Simulation summary

[HSE06 hybrid DFT] AgCNS (space group No. 58), Ag-site Hg, 1-in-8 replacement: lattice constant a = 7.290 Å, lattice constant b = 11.53 Å, lattice constant c = 4.333 Å, mean distance from the doped site to its nearest neighbour = 2.527 Å, change in volume per atom = 3.306 %
[PBEsol+D3(BJ)] PuGe3 (space group Pm-3m), (111) surface, 7.2 Å film (remark: not the ground state): density of states within about 0.2 eV of the Fermi level = 1.875 states/eV per atom, spin polarisation near the Fermi level = 74.24 %, largest spin moment on one atom = 4.760 μB
[SOGGA] CaNbB4 (space group No. 191), (11-20) slab, film 9.3 angstroms in thickness: work function = 3.50 eV
[AM05] AgAuAl2 (space group P-1) (remark: doubtful: it includes the strain energy of another functional's geometry): formation energy = -0.22 eV per atom
[r2SCAN meta-GGA] Ba3Au4 (space group No. 148): density of states within about 0.4 eV of the Fermi level = 0.559 states/eV per atom
[HSE06 hybrid DFT] Ga2AlSb3 (space group No. 36), (100) slab, film 19.4 angstroms in thickness: ionization energy = 4.93 eV
[r2SCAN meta-GGA] BaNiGa2 (space group No. 166), (10-10) slab, film 7.2 angstroms in thickness: mean distance to the nearest neighbour = 2.598 Å, distance between the film's outermost nuclei = 6.054 Å, shortest distance between two atoms = 2.299 Å
[EAM (force field)] Zr4Co (space group Ibam) (remark: without LO-TO splitting): highest zone-center phonon = 251 cm⁻¹
[HSEsol] Cs2PuO2Cl4 (space group No. 12): calculated band gap = 2.84 eV
[PET-OMat-S (machine-learned potential)] Mn2Fe5Co (space group R3m): bulk modulus = 98 GPa
[DFT (PBEsol)] Mg3Zn5S5Se3 (space group No. 6), Zn-site Cu (site 4 of 5), 1-in-10 replacement: substitution energy = 1.56 eV
[HSE06 hybrid DFT] Sn4Ge4Se5Te3 (space group No. 6), freestanding sheet, 1L (remark: doubtful: the cells may differ in a second way, such as a distortion that only some of them made, so their differences needn't come from the stated change): calculated smallest direct gap = 0.864 eV
[DFT (PBEsol)] Ag7In2Sn (space group No. 8): volume = 18.3 Å³ per atom
[r2SCAN meta-GGA] Ta2Nb4Si5 (space group No. 15): lattice constant a = 9.463 Å, lattice constant b = 16.76 Å, lattice constant c = 5.207 Å
[DFT-LDA] Cs4ZnCd3As4 (space group No. 121) (remark: doubtful: it includes the strain energy of another functional's geometry): formation energy = -0.44 eV per atom
[SOGGA11] Mg2PbSnSe4 (space group No. 25), neutral Se vacancy (site 1 of 4), 32-atom supercell, elemental reference states: formation energy = 2.67 eV
[r2SCAN-L] Mg2Hf3TiO10 (space group No. 8) (remark: doubtful: it includes the strain energy of another functional's geometry): formation energy = -3.43 eV per atom
[DFT (PBEsol)] HoCuS2 (space group Pnma), (100) surface, 6.7 Å film (remark: not the ground state): largest spin moment on one atom = 3.736 μB
[DFT (PBEsol)] Sr2Ni4Ga3Sn (space group C222), Cu substituting for Ni (site 2 of 3), 1 in 12: substitution energy = 0.25 eV
[HSE03] CuPS (space group No. 62), (010) slab, film 7.1 angstroms in thickness: calculated band gap = 0.16 eV
[rVV10] NbVO5 (space group C2/m), Sn substituting for Nb, 1 in 6: net spin moment of the cell = 1 μB, largest spin moment on one atom = 0.527 μB
[r2SCAN meta-GGA] Sr2ScIr4Ge3 (space group No. 115), neutral antisite Sc on the Ir sublattice (site 1 of 3), 30-atom supercell, elemental reference states: formation energy = 0.49 eV
[PET-MAD-S 1.6 (machine-learned potential)] Ti2Ta (space group P6/mmm) (remark: without LO-TO splitting): highest zone-center phonon = 208 cm⁻¹
[r2SCAN meta-GGA] Ti2InN (space group P63/mmc), (10-10) surface, 10.6 Å film: mean distance to the nearest neighbour = 2.273 Å, distance between the film's outermost nuclei = 10.27 Å, shortest distance between two atoms = 1.995 Å
[PET-OMat-S (machine-learned potential)] KAuGa2Te4 (space group I-4) (remark: doubtful: it relaxed to a cell whose proportions differ from the given one's by over 8%): volume = 34.9 Å³ per atom
[PET-OMat-S (machine-learned potential)] B10N8AsP (space group No. 21): bulk modulus = 285 GPa
[HSE06 hybrid DFT] Mg3Ir2Ag (space group No. 123), (110) slab, film 9.0 angstroms in thickness (remark: doubtful: it includes the strain energy of another functional's geometry): surface energy = 1.56 J/m²
[GLLB-SC] chalcopyrite-ordered Ga2AsSb: calculated smallest direct gap = 0.477 eV; vs experiment: GaAs0.5Sb0.5 (alloy, F-43m): band gap = 0.81 eV
[r2SCAN+SOC] HgZn3SSe3 (space group No. 8), (010) slab, film 10.0 angstroms in thickness (remark: doubtful: it includes the strain energy of another functional's geometry): surface energy = 0.35 J/m²
[PET-OMat-S (machine-learned potential)] Sc8Ag4ZnCd3 (space group No. 42): formation energy = -0.30 eV per atom
[r2SCAN meta-GGA] FeCoPt (space group I4mm), (100) surface, 6.7 Å film: magnetic moment = 1.81 μB per atom
[DFT (PBEsol)] Ti3TaC2N2 (space group No. 166), Ta-site vanadium, 1-in-4 replacement: substitution energy = 0.42 eV